Computed values

isolated neutral Mg–Mn diatomic system, lowest-lying state found, measured from the free-atom dissociation limit by scalar-relativistic PBE0 (remark: not checked against measurements) => interatomic potential at 0.45 Å 842.2 eV, interatomic potential at 0.5 Å 616.8 eV, interatomic potential at 0.6 Å 358.0 eV, interatomic potential at 0.7 Å 225.8 eV, interatomic potential at 0.8 Å 147.7 eV, interatomic potential at 0.9 Å 95.97 eV
neutral Si–N hydrolysis of Si(NH₂)₂F-NHSiH₃ (Si3N4 cluster model) in water, associative pathway in pure water, 6 extra explicit H2O by ωB97M-V/SMD//B3LYP-D4 (remark: this method missed its lab check) => Gibbs free energy of the reactant complex relative to the separated reactants at 25 °C 17.3 kJ/mol, activation free energy from the separated reactants to the first transition state (Si–O bond formation) at 25 °C 41.5 kJ/mol, free energy of intermediate 1 (adduct) at 25 °C with respect to the separated reactants 33.9 kJ/mol, ΔG of the second intermediate vs. separated reactants (adduct, 25 °C) 59.8 kJ/mol, Gibbs free energy of the third intermediate (adduct) relative to the separated reactants at 25 °C -31.2 kJ/mol, ΔG(TS4) vs. separated reactants (H transfer, 25 °C) 27.5 kJ/mol
TaNiB (space group #63), DFT-r2SCAN optimised structure, c0 < a0 < b0 by r2SCAN + Boltzmann transport with a constant mean free path (remark: not checked against measurements) => [ρ(B) − ρ(0)]/ρ(0) (orbital, B ⊥ J, mean of three axes, Bλ = 100 T nm) 1.3 %, [ρ(B) − ρ(0)]/ρ(0) (orbital, B ⊥ J, mean of three axes, Bλ = 1000 T nm) 45 %, orbital Δρ∥/ρ0 averaged over three axes at Bℓ = 100 T·nm 0.50 %, orbital Δρ∥/ρ0 averaged over three axes at Bℓ = 1000 T·nm 12 %
cleavage of the SiHCl–Br bond in gas-phase SiHClBr by r2SCAN-D4//ωB97X-D3(BJ) (remark: not checked against measurements) => 0 K bond dissociation energy 3.02 eV
amorphous InGaZnO4, O atom (bonded to 2 In and 2 Ga; 4.00 Å from the defect) at interstitial H (charge +1; as a hydroxyl; nearest metals Ga at 2.5 Å, In at 2.6 Å, In at 2.7 Å, In at 2.9 Å and Ga at 2.9 Å) by DFT-r2SCAN (remark: not checked against measurements; a learned potential made the glass; includes a lasting rearrangement of the glass; without the cell's charged background, about 0.2 eV higher per unit of positive charge; with the core hole its sign may differ) => initial-state O 1s core-level binding energy shift relative to the O average in the defect-free film 0.54 eV, O 1s binding energy shift in the initial-state approximation, relative to the same atom without the defect -0.07 eV
gas-phase dissociation LaCl3(OMe2)⁺ → LaCl2(OMe2)⁺ + Cl by ωB97M-V//ωB97X-D3(BJ) (remark: not checked against measurements) => dissociation energy at 0 K 1.03 eV
polar orthorhombic (Pca21) Hf0.5Zr0.5O2 with Gd on 6.25% of the cation sites and compensating vacancies on 1.56% of the O sites, (111) film at 0% biaxial strain, one quasi-random Hf15Zr15Gd2O63 cell, uniform polarization reversal with oxygen crossing the cation planes, through Pbcm by DFT (LDA) (remark: not checked against measurements) => polarization switching barrier 144.9 meV per formula unit, end-point energy difference of the switching path (final minus initial) at fixed dopant arrangement 3.3 meV per formula unit, spontaneous polarization Ps (half the switched charge along c) 66.1 μC/cm2
gaseous Mo(NtBu)Br2, name: dibromo(tert-butylimido)molybdenum by ωB97M-V//ωB97X-D3(BJ) => ΔE for cation relaxation from the neutral equilibrium structure -0.30 eV